Computed values

With PET-OMAD-S (machine-learned potential), we obtain for Sb3Te2 [R-3m] (remark: doubtful: it relaxed to a cell whose proportions differ from the given one's by over 8%) a G_VRH of 12.57 GPa, a Young's modulus E in the Hill approximation of 34.42 GPa, a C11 of 67.95 GPa, a C12 of 30.11 GPa, a C13 of 36.44 GPa and a C33 of 52.60 GPa. With r²SCAN, we obtain for K6O2S [No. 162] a lowest optical phonon frequency at Γ (imaginary shown as negative) of 29.48 1/cm.